Computed values

lithium tin chloride (Li3Sn2Cl7) (Cm, monoclinic) / GGA-PBEsol / net spin moment 0.00 Bohr magnetons per atom
Sr3Ti4P2O6 (P4/mbm) / r2SCAN meta-GGA (remark: the magnetic order is undecided) / net spin moment 0.06 Bohr magnetons per atom
lanthanum copper antimonide (LaCuSb2) (P4/nmm, tetragonal) / r2SCAN+rVV10 / net spin moment 0.00 Bohr magnetons per atom
GaSSi (R-3m, rhombohedral) / r2SCAN+rVV10 / net spin moment 0.00 Bohr magnetons per atom
ordered In2Ge0.5Si0.5S2 (P3m1, trigonal) / HSE06 hybrid DFT / net spin moment 0.00 Bohr magnetons per atom
tungsten dichloride dioxide (WO2Cl2) (Pmc21, orthorhombic) / r2SCAN+rVV10 / net spin moment 0.00 Bohr magnetons per atom
potassium copper telluride (KCuTe2) (I4/mmm, tetragonal) / r2SCAN+rVV10 / net spin moment 0.00 Bohr magnetons per atom
actinium osmium telluride (Ac2OsTe) (R-3m, rhombohedral) / r2SCAN meta-GGA / net spin moment 0.00 Bohr magnetons per atom
rhodium platinum aluminum silicide (RhPt3Al3Si) (R3, rhombohedral) / r2SCAN meta-GGA / net spin moment 0.00 Bohr magnetons per atom
molybdenum germanide (Mo5Ge3) (I4/mcm, tetragonal) / r2SCAN meta-GGA / net spin moment 0.00 Bohr magnetons per atom
GeH4N2 (Cmc21, orthorhombic) / r2SCAN+rVV10 / net spin moment 0.00 Bohr magnetons per atom
HHf2NbS6 (P63/mmc, hexagonal) / r2SCAN+D4 / net spin moment 0.00 Bohr magnetons per atom